4H-SiC in P63mc, Be on Si's site next to Mg on Si's site, on the hexagonal site of Si and the hexagonal site of Si, net spin 1 μB at charge -1 and 0 μB at charge -2, in a metastable form at charge -2 by HSE06 (remark: the spin is unsure; such energies were too low in their lab check) → vertical luminescence energy for conduction-band electron capture, initial defect charge -1 1.60 eV, vertical photoionisation energy for electron release from charge state -2 2.36 eV, photon energy of vertical emission on hole capture at charge -2, if radiative 0.78 eV, vertical optical ionization energy, hole to the valence band, initial charge state -1 1.54 eV
diamond-cubic germanium, substitutional boron dopant next to a substitutional sulfur dopant, at the measured lattice, charge 0, spin 1/2, about Cs symmetry, nucleus: Ge with 3 Ge at 2.42 to 2.43 Å, with the most spin by DD-PBE0 on HSE06 geometries (remark: the isotropic part lacks core polarization) → isotropic component of the germanium-73 hyperfine tensor -141 MHz, anisotropic ⁷³Ge hyperfine coupling constant b (A∥ = a + 2b) -19.3 MHz
diamond (carbon), substitutional aluminum dopant next to a carbon self-interstitial, charge -2, spin 1/2, about Cs symmetry, nucleus: Al with 5 C at 1.80 to 2.04 Å, part of the defect, 2.4 Å from the atom with the most spin by PBEsol on HSE06 geometries → e²qQ/h of ²⁷Al -7.66 MHz, N↑ − N↓ in the atom's Voronoi cell 0.002 electrons
hexagonal La2O3 in P-3m1, Zn on La's site, charge -2, spin 1/2, about Cs symmetry, nucleus: O with 5 La at 2.38 to 2.90 Å, 3.13 Å from the atom with the most spin, mean of 3 alike by r2SCAN on HSE06 geometries (remark: this charge is never the stable one) → ¹⁷O quadrupole coupling constant 1.29 MHz, N↑ − N↓ in the atom's Voronoi cell 0.043 electrons